DFT results

formula & space group & system & theory & formation energy with Fermi level at valence band top (charge +1) [eV] & formation energy with Fermi level at valence band top (charge 0) [eV] & formation energy with Fermi level at valence band top (charge -1) [eV] & formation energy with Fermi level at valence band top (charge -3) [eV] \\
\hline
barium metaniobate & Pbam & Mo-for-Nb substitution, optimal growth conditions for forming the defect & r2SCAN with HSE06 band edges & -2.38 & 0.77 & 4.01 & 12.41 \\